DFT results

rev-vdW-DF2 run on SnGeO2 [Cmc2_1] finished: cell parameter a = 4.701 Å, cell parameter along the b axis = 4.902 Å, lattice parameter c = 11.45 Å, mass density = 5.621 g/cm3, nearest-neighbor distance averaged over all atoms = 1.985 Å